Calculated properties

Formula  System  Method  Remark  Result
clean (0001) facet of Ru  reaction Ru(cymene)(chd) → Ru(cymene)* + chd* (Ru(cymene)(chd) = (1,3-cyclohexadiene)(p-cymene)ruthenium) at a full inhibitor layer of butanethiol (bound by BuSH → C4H9S* + ½ H2; 5.7 per nm²), less one molecule per cell,, at a gas pressure of 10 Pa, in a 1.57 nm² simulation cell  transition-state theory on r2SCAN+rVV10  not checked against measurements; from a constrained structure, not a true saddle; the final products' energy is unknown; with estimated vibrations  log10 of the net rate per site in s⁻¹, ignoring competing reactions (150 °C) -63.6; log10 of the net rate per site in s⁻¹, ignoring competing reactions (250 °C) -52.0; log10 of the net rate per site in s⁻¹, ignoring competing reactions (350 °C) -44.1
methylated amorphous SiO2 (a model of SiOCH), with 2.8 Si-CH3 and 1.4 OH per nm²  reaction [C2H3O2]* + RuCpEt(CO)2 → [C2H3O2]Ru(C5H5)Et(CO)* + CO (RuCpEt(CO)2 = dicarbonyl(cyclopentadienyl)(ethyl)ruthenium) at a full inhibitor layer of acetic acid (bound by AcOH + OH* → C2H3O2* + H2O; 0.7 per nm²), 1.45 nm² cell, gas at 10 Pa  transition-state theory on rev-vdW-DF2//r2SCAN+rVV10  not checked against measurements; an unconfirmed saddle; one patch of a glass that a learned potential made; the slab may have a lower form; with estimated vibrations  log10 of the net rate per site in s⁻¹, ignoring competing reactions (150 °C) -25.3; log10 of the net rate per site in s⁻¹, ignoring competing reactions (250 °C) -20.8; log10 of the net rate per site in s⁻¹, ignoring competing reactions (350 °C) -17.7
bare W(110)  reaction H2 → H* + H*, 1.13 nm² cell, gas at 10 Pa  transition-state theory on rev-vdW-DF2//r2SCAN+rVV10  r2SCAN+rVV10 missed its lab check on barriers; assumes that the H is carried off; the adsorbed molecule has a nearly broken bond  log10 of the net rate per site in s⁻¹, ignoring competing reactions (150 °C) 5.3; log10 of the net rate per site in s⁻¹, ignoring competing reactions (250 °C) 5.2; log10 of the net rate per site in s⁻¹, ignoring competing reactions (350 °C) 5.1; log10 of the net rate per site in s⁻¹, ignoring competing reactions (450 °C) 5.1
bare Cu(111)  reaction RuO4 → RuO3* + O* at a full inhibitor layer of 3-hexyne (bound by hexyne → C6H9* + ½ H2; 2.7 per nm²), 1.48 nm² cell, gas at 10 Pa  transition-state theory on optB88-vdW//r2SCAN+rVV10  not checked against measurements; the inhibitors move aside, over an unknown barrier; the product can fall back, so it assumes a further step that takes 1 s; with estimated vibrations  log10 of the net rate per site in s⁻¹, ignoring competing reactions (150 °C) -4.5; log10 of the net rate per site in s⁻¹, ignoring competing reactions (250 °C) -3.5; log10 of the net rate per site in s⁻¹, ignoring competing reactions (350 °C) -2.8
amorphous HfO2 with 6.7 OH/nm²  reaction O-H* + Ru(C6H6)(chd) → O-Ru(chd)(C6H6·H)* (Ru(C6H6)(chd) = (benzene)(1,3-cyclohexadiene)ruthenium), at a gas pressure of 10 Pa, in a 1.19 nm² simulation cell  transition-state theory on r2SCAN+rVV10  this method missed its lab check on sticking probabilities; a lower path may exist; one patch of a glass that a learned potential made; the product can fall back, so it assumes a further step that takes 1 s; with estimated vibrations  log10 of the net rate per site in s⁻¹, ignoring competing reactions (150 °C) -13.4; log10 of the net rate per site in s⁻¹, ignoring competing reactions (250 °C) -13.5; log10 of the net rate per site in s⁻¹, ignoring competing reactions (350 °C) -13.7; log10 of the net rate per site in s⁻¹, ignoring competing reactions (450 °C) -13.9
bare TiN(100) slab  reaction MoCp2H2 → MoH2(C5H5)* + C5H5* (MoCp2H2 = bis(cyclopentadienyl)dihydridomolybdenum) at a full inhibitor layer of acetylacetone (enol) (bound by Hacac → C5H7O2* + ½ H2; 3.4 per nm²), less one molecule per cell,, at a gas pressure of 10 Pa, in a 1.78 nm² simulation cell  transition-state theory on optB88-vdW//r2SCAN+rVV10  not checked against measurements; a structure isn't fully relaxed; from a constrained structure, not a true saddle; its electronic state is in doubt; the final products' energy is unknown; with estimated vibrations  log10 of the net rate per site in s⁻¹, ignoring competing reactions (150 °C) -38.1; log10 of the net rate per site in s⁻¹, ignoring competing reactions (250 °C) -31.0; log10 of the net rate per site in s⁻¹, ignoring competing reactions (350 °C) -26.1
amorphous Al2O3 with 7.2 OH per nm²  reaction O-H* + MoO2Cl2 → O-MoO2Cl* + HCl at a full inhibitor layer of butanoic acid (bound by nPrCOOH + OH* → C4H7O2* + H2O; 4.5 per nm²), 1.11 nm² cell, gas at 10 Pa  transition-state theory on HSE06-D3(BJ)//r2SCAN+rVV10  not checked against measurements; from a constrained structure, not a true saddle; one patch of a glass that a learned potential made; the constraint may raise the top; the slab has a lower form; the true top may be higher; with estimated vibrations  log10 of the net rate per site in s⁻¹, ignoring competing reactions (250 °C) -19.2; log10 of the net rate per site in s⁻¹, ignoring competing reactions (400 °C) -15.0; log10 of the net rate per site in s⁻¹, ignoring competing reactions (550 °C) -12.3
a-Si3N4 surface bearing 4.3 NH2 groups and 4.3 NH groups per nm²  reaction Ru(tmm)(CO)3 → Ru(tmm)(CO)2* + CO (Ru(tmm)(CO)3 = tricarbonyl(trimethylenemethane)ruthenium) at a full inhibitor layer of trichloro(propyl)silane (bound by Si(nPr)Cl3 + H* → SiC3H7Cl2* + HCl; 2.6 per nm²), less one molecule per cell,, at a gas pressure of 10 Pa, in a 1.16 nm² simulation cell  transition-state theory on ωB97M-V//r2SCAN+rVV10  not checked against measurements; an unconfirmed saddle; its edge-sharing tetrahedra may be unusually reactive; one patch of a glass that a learned potential made; the slab has a lower form; with estimated vibrations  log10 of the net rate per site in s⁻¹, ignoring competing reactions (150 °C) -16.0; log10 of the net rate per site in s⁻¹, ignoring competing reactions (250 °C) -13.0; log10 of the net rate per site in s⁻¹, ignoring competing reactions (350 °C) -10.9
amorphous Ta2O5 with 4.7 OH per nm²  reaction O-H* + hexyne → O-(hexyne·H)* (hexyne = 3-hexyne), 1.27 nm² cell, gas at 10 Pa  transition-state theory on ωB97M-V//r2SCAN+rVV10  r2SCAN+rVV10 missed its lab check on sticking probabilities; a lower path may exist; one patch of a glass that a learned potential made; the saddle may be that of another motion; the slab has a lower form  log10 of the net rate per site in s⁻¹, ignoring competing reactions (150 °C) -9.1; log10 of the net rate per site in s⁻¹, ignoring competing reactions (250 °C) -7.7; log10 of the net rate per site in s⁻¹, ignoring competing reactions (350 °C) -6.7; log10 of the net rate per site in s⁻¹, ignoring competing reactions (450 °C) -5.9
clean (110) facet of Mo  reaction MoCl5 → MoCl4* + Cl* at a full inhibitor layer of 1,2,4-triazole (bound by triazole → C2H3N3*; 2.6 per nm²), at a gas pressure of 10 Pa, in a 1.54 nm² simulation cell  transition-state theory on optB88-vdW//r2SCAN+rVV10  not checked against measurements; an upper limit; with estimated vibrations  log10 of the net rate per site in s⁻¹, ignoring competing reactions (250 °C) 4.1; log10 of the net rate per site in s⁻¹, ignoring competing reactions (400 °C) 4.1; log10 of the net rate per site in s⁻¹, ignoring competing reactions (550 °C) 4.0
amorphous TiO2 with 4.1 OH/nm²  reaction Ru(tmm)(CO)3 → Ru(tmm)(CO)2* + CO (Ru(tmm)(CO)3 = tricarbonyl(trimethylenemethane)ruthenium) at a full inhibitor layer of acetylacetone (enol) (bound by Hacac + OH* → C5H7O2* + H2O; 2.0 per nm²), less one molecule per cell,, at a gas pressure of 10 Pa, in a 1.46 nm² simulation cell  transition-state theory on rev-vdW-DF2//r2SCAN+rVV10  not checked against measurements; from a constrained structure, not a true saddle; one patch of a glass that a learned potential made; with estimated vibrations  log10 of the net rate per site in s⁻¹, ignoring competing reactions (150 °C) -15.4; log10 of the net rate per site in s⁻¹, ignoring competing reactions (250 °C) -12.6; log10 of the net rate per site in s⁻¹, ignoring competing reactions (350 °C) -10.7